Compound; Symmetry; Case; Theory; Remark; Activation energy of diffusion at a fixed vacancy concentration [eV]
hexagonal NbN; P-6m2, no. 187; ruthenium diffusing by the vacancy mechanism, on the N sublattice, in a pair with one N vacancy; r2SCAN; "this method missed its lab check; may not be converged with the cell's size; a lower path may be missing"; 1.61
TiAl3; I4/mmm; Ni migration by the vacancy mechanism, on Al's site, paired with a vacancy of Al; RPBE on r²SCAN geometries; the same calculation in r2SCAN missed its lab check; 1.00
cubic RuAl; Pm-3m, no. 221; tungsten diffusing by the vacancy mechanism, on the Al sublattice, in a pair with one Al vacancy; r2SCAN; "this method missed its lab check; the vacancy wasn't relaxed in its final electronic state"; 4.80
cubic HfN; Fm-3m, no. 225; platinum diffusing by the vacancy mechanism, on the Hf sublattice, in a pair with one Hf vacancy; PBEsol on r²SCAN geometries; the same calculation in r2SCAN missed its lab check; 2.96
tetragonal MoSi2; I4/mmm, no. 139; germanium diffusing by the vacancy mechanism, on the Si sublattice, in a pair with one Si vacancy; optB86b-vdW on r²SCAN geometries; "the same calculation in r2SCAN missed its lab check; may not be converged with the cell's size"; 0.46
TaC; Fm-3m; Ni migration by the vacancy mechanism, on C's site, paired with a vacancy of C; r2SCAN; this method missed its lab check; 2.66
WSi2; I4/mmm; Au migration by the vacancy mechanism, on Si's site, paired with a vacancy of Si; r2SCAN; "this method missed its lab check; may not be converged with the cell's size"; 0.96
hexagonal MoP; P-6m2, no. 187; ruthenium diffusing by the vacancy mechanism, on the Mo sublattice, in a pair with one Mo vacancy; PBEsol on r²SCAN geometries; "the same calculation in r2SCAN missed its lab check; a structure wasn't relaxed in its final electronic state; a saddle isn't fully relaxed"; 3.91
TaSi2; P6222; Cu migration by the vacancy mechanism, on Ta's site, paired with a vacancy of Ta; RPBE on r²SCAN geometries; "the same calculation in r2SCAN missed its lab check; an upper bound"; 4.98
cubic TiN; Fm-3m, no. 225; molybdenum diffusing by the vacancy mechanism, on the Ti sublattice, in a pair with one Ti vacancy; PBEsol on r²SCAN geometries; the same calculation in r2SCAN missed its lab check; 4.30
tetragonal Nb4N3; I4/mmm, no. 139; copper diffusing by the vacancy mechanism, on the Nb sublattice, in a pair with one Nb vacancy; r2SCAN; this method missed its lab check; 3.36
cubic CoSi2; Fm-3m, no. 225; nickel diffusing by the vacancy mechanism, on the Co sublattice, in a pair with one Co vacancy; PBEsol on r²SCAN geometries; "the same calculation in r2SCAN missed its lab check; an upper bound"; 2.64
cubic NiAl; Pm-3m, no. 221; magnesium diffusing by the vacancy mechanism, on the Ni sublattice, in a pair with one Ni vacancy; optB86b-vdW on r²SCAN geometries; "the same calculation in r2SCAN missed its lab check; an upper bound"; 2.44
orthorhombic TiSi2; Fddd, no. 70; platinum diffusing by the vacancy mechanism, substituting for Si, as a complex with a vacant Si site, axes ordered a < b < c; r2SCAN; "this method missed its lab check; an upper bound"; 0.23
hexagonal Ti3SiC2; P6_3/mmc, no. 194; copper diffusing by the vacancy mechanism, on the Si sublattice, in a pair with one Si vacancy; r2SCAN; this method missed its lab check; 0.76
Al3Sc; Pm-3m; Nb migration by the vacancy mechanism, on Al's site, paired with a vacancy of Al; RPBE on r²SCAN geometries; "the same calculation in r2SCAN missed its lab check; sensitive to the numerical settings"; 1.21